DFT results

Formula & Space group & Case & expt. & Theory & Remark & Result \\
\hline
TaPd6Al & P4/mmm, No. 123 & neutral Ta-on-Al antisite defect (Ta_Al), relative to the pure elements, supercell of 32 atoms & - & LAK & doubtful: it includes the strain energy of another functional's geometry & formation energy 2.1 eV \\
InAl4PSb4(1 0 0) surface & I-4, No. 82 & film 14.4 angstroms in thickness & - & r2SCAN meta-GGA & - & mean distance to the nearest neighbour 2.575 Å; distance between the film's outermost nuclei 13.76 Å; shortest distance between two atoms 2.386 Å \\
Zr2Zn3Ga3 & Pmmm, No. 47 & Tl on the Ga site (Tl_Ga) (next to 2 Ga, 6 Zn and 4 Zr), 1 out of 12 & - & HSE06 hybrid DFT & - & substitution energy 1.2 eV \\
AuCu2 & I41/amd & (001) surface, 5.7 Å film & - & v2-sregTM & - & density of states within about 0.2 eV of the Fermi level 0.342 states/eV per atom \\
kyanite (Al2SiO5) & P-1, No. 2 & Ru on the Si site (Ru_Si) (site 1 of 2), 1 out of 4 & undoped Al2SiO5 (kyanite, P-1): band gap 9.4 eV (300 K, normal-incidence specular reflectance) & HSE06 hybrid DFT & doubtful & calculated widest gap near the Fermi level 2.857 eV \\
AgCuAl2S4 & I-42m, No. 121 & Ge on the Al site (Ge_Al), 1 out of 8 & - & r2SCAN meta-GGA & - & substitution energy 3.1 eV \\
SrCa8Mg4 & I4/mmm, No. 139 & - & - & r2SCAN meta-GGA & - & density of states within about 0.4 eV of the Fermi level 0.934 states/eV per atom \\
CsRbHgTe & F-43m, No. 216 & neutral Te-on-Hg antisite defect (Te_Hg), relative to the pure elements, supercell of 32 atoms & - & MACE-MPA-0 (machine-learned potential) & - & formation energy -0.2 eV \\
V3W6Cr2 & - & film with its surfaces parallel to the (110) planes, ca. 8 Å thick, in the ordered crystal's own setting, outermost Cr sites occupied by Fe & - & DFT (PBEsol) & - & net magnetic moment 0.2 μB per atom \\
PbCdSe2 & P63mc, No. 186 & - & - & DFT (PBEsol) & - & formation energy -0.5 eV per atom \\
NaO & P63/mmc & N substituting for O, 1 in 16 & - & HSE06 hybrid DFT & doubtful: the run may have ended in a false, metastable or unconverged electronic or spin state & calculated widest gap near the Fermi level 1.128 eV; calculated gap between filled and empty levels 0.921 eV \\
MgTiAu4 & P4/mmm, No. 123 & - & - & SevenNet-l3i5 (machine-learned potential) & - & volume 18 Å³ per atom \\
CdHg2Zn2Te5 & R3m & (010) surface, 4.5 Å film & - & mBEEF & - & electron affinity 3.7 eV \\
BaZrPd2Sb2 & P-3m1 & (11-20) surface, 9.1 Å film & - & WC & - & density of states within about 0.2 eV of the Fermi level 0.396 states/eV per atom \\
Cd4Zn2SeS3Te2 & Cm, No. 8 & - & - & MACE-MPA-0 (machine-learned potential) & - & shear modulus (Hill average) 13.91 GPa; Young's modulus (Hill average) 37.47 GPa; highest zone-centre vibration of the computed cell 270.1 cm⁻¹; energy of mixing from Cd2ZnS2Te and Cd2ZnSe2Te in the P3m1 structure 11.26 meV/atom; Poisson's ratio (Hill average) 0.347; longitudinal speed of sound in a polycrystal 3.462 km/s \\
YbCrO3 orthochromite & - & neutral interstitial Li atom (Li_i), supercell of 40 atoms & - & PBEsol+SOC & 4f levels left out; 4f moments left out & net spin moment of the cell 23.01 μB; largest spin moment on one atom 2.656 μB; largest orbital moment on one atom, in size 0.025 μB \\
La2PdZnAs2O2 & P-4m2, No. 115 & S on the As site (S_As), 1 out of 8 & - & r2SCAN meta-GGA & - & density of states within about 0.4 eV of the Fermi level 0.293 states/eV per atom \\
LiNi2Si(1 1 0) surface & Fm-3m, No. 225 & film 9.7 angstroms in thickness & - & r2SCAN+rVV10 & - & density of states within about 0.2 eV of the Fermi level 0.528 states/eV per atom \\
Cu2GeS2Te & Imm2, No. 44 & As on the S site (As_S), 1 out of 10 & - & r2SCAN meta-GGA & - & lattice constant a 3.928 Å; lattice constant b 11.53 Å; lattice constant c 5.570 Å; mean distance from the doped site to its 4 nearest neighbours 2.359 Å; change in volume per atom 0.789 % \\
Sc3As2(0 1 0) surface & Pnma, No. 62 & film 5.8 angstroms in thickness & - & MACE-MPA-0 (machine-learned potential) & - & surface energy 1.3 J/m² \\
Zr2TiN(1 0 0) surface & Immm, No. 71 & film 8.2 angstroms in thickness & - & HSE06 hybrid DFT & - & density of states within about 0.2 eV of the Fermi level 0.698 states/eV per atom \\
CsRb2Ag3As2 & R-3m, No. 166 & neutral vacant As site (Va_As), supercell of 32 atoms & - & r2SCAN meta-GGA & - & mean outward shift of the defect site's first shell of neighbours 0.002 Å; largest shift of a host atom 0.297 Å \\
Ga2AlSb3(10-10) surface & P63mc, No. 186 & film 3.7 angstroms in thickness & - & PET-MAD-S 1.6 (machine-learned potential) & - & surface energy 0.4 J/m² \\
pyrite-type GeN2 & Pa-3 & Mg substituting for Ge, 25% Mg & - & HSE06 hybrid DFT & doubtful & net spin moment of the cell 2 μB \\